Calculated properties

## Si0.5Ge0.5(100) with Si–Ge dimers each carrying OH on the Si and H on the Ge, the OH alternating sides along the row, MoCl5 adsorbed on a full inhibitor layer of (dimethylamino)trimethylsilane (bound by SiMe3(NMe2) + H* → SiC3H9* + C2H7N; 3.3 per nm²), lateral cell area: 1.22 nm²
transition-state theory on r²SCAN+rVV10 results
remark: not checked against measurements; one random arrangement of the alloy; with estimated vibrations
Arrhenius Ea for molecular desorption at 400 °C: 0.60 eV
log10 A (s⁻¹), molecular desorption, 400 °C: 16.5
log10 of the molecular desorption rate constant in s⁻¹ at 250 °C: 10.7
log10 of the molecular desorption rate constant in s⁻¹ at 400 °C: 12.0
log10 of the molecular desorption rate constant in s⁻¹ at 550 °C: 12.8

## Si(100)-(2×1), with one H on each dimer atom, carrying the product of RuO4 → RuO3* + O* (with further changes of bonds, opening one of the surface's Si-Si bonds, with one of its O inserted into a bond of the surface), reaction RuO(μ-O)2* + H2 → RuH(OH)(μ-O)2*, A = 1.18 nm², P = 10 Pa
transition-state theory on HSE06-D3(BJ)//r²SCAN+rVV10 results
remark: not checked against measurements; its electronic state is in doubt; other bonds change too; the precursor's own reaction is doubtful; the product can fall back, so it assumes a further step that takes 1 s; the reference surface relaxed to a lower form; the surface rearranged as it relaxed
log10(r_net / s⁻¹) per site at 150 °C, competing reactions neglected: -0.6
log10(r_net / s⁻¹) per site at 250 °C, competing reactions neglected: 2.0
log10(r_net / s⁻¹) per site at 350 °C, competing reactions neglected: 1.8
log10(r_net / s⁻¹) per site at 450 °C, competing reactions neglected: 0.2

## pristine Mo(110), MoO2Cl2 adsorbed on a full inhibitor layer of (dimethylamino)dimethyl(octyl)silane (bound by SiMe2(nOct)(NMe2) → SiC12H28N* + ½ H2; 2.6 per nm²), less one molecule per cell,, lateral cell area: 1.54 nm²
rev-vdW-DF2//r²SCAN+rVV10 results
remark: not checked against measurements; it binds more strongly between the inhibitors; the adsorbed precursor is ionized, so this holds only at about one per cell
non-dissociative adsorption energy (negative if bound): -1.06 eV

## pristine Co(0001), reaction HfCp2Me2 → C12H15Hf* + H* (by C-H scission; HfCp2Me2 = bis(cyclopentadienyl)dimethylhafnium), A = 0.84 nm², P = 10 Pa
transition-state theory on optB88-vdW//r²SCAN+rVV10 results
remark: r2SCAN+rVV10 missed its lab check on sticking probabilities; crowded by its periodic images; other bonds change too
log10 of the back-reaction rate constant in s⁻¹ at 250 °C: 7.3

## pristine Pt(111), H2O adsorbed on a full inhibitor layer of bis(dimethylamino)dimethylsilane (bound by SiMe2(NMe2)2 → SiC6H17N2* + ½ H2; 1.2 per nm²), lateral cell area: 1.67 nm²
r²SCAN+rVV10 results
d_min(H_molecule–Pt_surface): 2.60 angstrom
Bader charge of the adsorbate: -0.05 e

## SiO2(101) (α-cristobalite, 4.9 Si-H/nm²), reaction Mo(PhEt)2 → Mo(PhEt)* + PhEt (Mo(PhEt)2 = bis(ethylbenzene)molybdenum), lateral cell area: 1.63 nm²
optB88-vdW//r²SCAN+rVV10 results
remark: not checked against measurements
E(separated products) − E(separated reactants): 1.50 eV

## amorphous HfO2 with no terminating surface groups, reaction C4H9S* → C4H8 + S* + H* at a full inhibitor layer of butanethiol (bound by BuSH → C4H9S* + H*; 0.8 per nm²), lateral cell area: 1.19 nm²
transition-state theory on HSE06-D3(BJ)//r²SCAN+rVV10 results
remark: r2SCAN+rVV10 missed its lab check on layers' densities and losses; one patch of a glass that a learned potential made
Arrhenius activation energy in the forward direction at 250 °C: 2.53 eV
log10 of the forward rate coefficient in s⁻¹ at 250 °C: -10.9
log10 of the back-reaction rate constant in s⁻¹ at 250 °C: -5.6
Ea,des of the gaseous product at 250 °C (Arrhenius): 0.58 eV
250 °C desorption rate constant of the gaseous product, as log10(k/s⁻¹): 10.8

## pristine W(110), WF6 adsorbed on a full inhibitor layer of acetic acid (bound by AcOH → C2H3O2* + ½ H2; 7.4 per nm²), A = 1.48 nm², P = 10 Pa
transition-state theory on rev-vdW-DF2//r²SCAN+rVV10 results
remark: not checked against measurements; the adsorbed precursor is ionized, so this holds only at about one per cell; with estimated vibrations
log10 of the equilibrium site occupancy (fraction of sites) by the intact molecule at 400 °C, neglecting reactions: -5.9

## native cobalt oxide, modelled as wurtzite CoO(0001) with 5.7 bridging OH/nm², reaction Ru(PhEt)(Et-chd) → C16H21Ru* + H* (by C-H scission, and then H2O leaves to the gas, taking the surface's OH with it; Ru(PhEt)(Et-chd) = (1-ethyl-1,4-cyclohexadiene)(ethylbenzene)ruthenium), A = 1.40 nm², P = 10 Pa
transition-state theory on rev-vdW-DF2//r²SCAN+rVV10 results
remark: this method missed its lab check on sticking probabilities; a lower path may exist; crowded by its periodic images; this method nearly closes the oxide's gap; with estimated vibrations
log10(k/s⁻¹) from the adsorbed state at 250 °C: 2.0

## fully H-covered 4H-SiC(0001) with one adatom on each top Si site, reaction Ru(dmbd)(CO)3 → Ru(dmbd)(CO)2* + CO (Ru(dmbd)(CO)3 = tricarbonyl(2,3-dimethylbutadiene)ruthenium), lateral cell area: 0.98 nm²
ωB97M-V//r²SCAN+rVV10 results
remark: r2SCAN+rVV10 missed its lab check on barriers; on the hexagonally stacked one of this polytype's two terraces
energy barrier with respect to the adsorbed state: 1.54 eV
transition-state energy relative to the separated reactants: 1.00 eV

## amorphous Si3N4 with 4.3 NH2 and 4.3 NH per nm², carrying the product of Ru(PhEt)(Et-chd) → Ru(PhEt)* + Et-chd, reaction Ru(PhEt)* + H2 → Ru(H2)* + PhEt (with the co-reactant's H-H bond parted), lateral cell area: 1.16 nm²
ωB97M-V//r²SCAN+rVV10 results
remark: not checked against measurements; its edge-sharing tetrahedra may be unusually reactive; one patch of a glass that a learned potential made; the precursor's own reaction is doubtful; the reference surface relaxed to a lower form; the slab has a lower form; the surface rearranged as it relaxed
E(separated products) − E(separated reactants): 0.33 eV

## TiC (100), bare, reaction [C4H9S]* + Ru(tmm)(CO)3 → [C4H9S]Ru(tmm)(CO)2* + CO (Ru(tmm)(CO)3 = tricarbonyl(trimethylenemethane)ruthenium) at a full inhibitor layer of butanethiol (bound by BuSH → C4H9S* + H*; 2.5 per nm²), less one molecule per cell,, A = 1.21 nm², P = 10 Pa
transition-state theory on rev-vdW-DF2//r²SCAN+rVV10 results
remark: not checked against measurements; with estimated vibrations
log10(r_net / s⁻¹) per site at 150 °C, competing reactions neglected: -9.4
log10(r_net / s⁻¹) per site at 250 °C, competing reactions neglected: -7.5
log10(r_net / s⁻¹) per site at 350 °C, competing reactions neglected: -6.6